Computed values

When trigonal TiMnCrO6 (P312, #149) is calculated with TASK (remark: not the ground state), the net magnetization is 0.56 μB per atom.
We ran LDA+SOC on L12 TiCo3 (-1.5% (110) biaxial strain) and found that its net magnetization is 0.07 μB per atom.
When trigonal Pt3Co5Pd2 (P3m1, #156) is calculated with TPSS, the net magnetization is 1.10 μB per atom.
We ran r²SCAN on monoclinic WCo2 (C2/m, #12) (keeping the TaCo2 lattice) (remark: doubtful: it relaxed to a cell whose proportions differ from the given one's by over 8%) and found that its net magnetization is 0.78 μB per atom.
When monoclinic NaCr3O6 (Cc, #9) is calculated with PBE+U, the net magnetization is 0.70 μB per atom.
When hexagonal MnFeGe (P6_3/mmc, #194) (at 6 GPa) is calculated with PBEsol+SOC, the net magnetization is 0.88 μB per atom.
When tetragonal MnCo3Al2Ga2 (P4/mmm, #123) (P4/mmm configuration, 8% heteroatomic pairs) is calculated with PBEsol, the net magnetization is 0.26 μB per atom.
When CsGdS2 (P63/mmc) is calculated with r²SCAN, the net magnetization is 1.75 μB per atom.
When tetragonal WMn2Zn (P4/mmm, #123) is calculated with PBEsol+SOC, the net magnetization is 0.44 μB per atom.
When hexagonal Fe2Si (P-62m, #189) (at 6 GPa) is calculated with WC, the net magnetization is 1.07 μB per atom.
We ran vdW-DF-cx on Ni2MnFe (Pmmm) (remark: doubtful) and found that its net magnetization is 1.07 μB per atom.
We ran PBEsol on tetragonal Fe2CoAlC (P4/mmm, #123) (at 1.5 GPa) and found that its net magnetization is 0.36 μB per atom.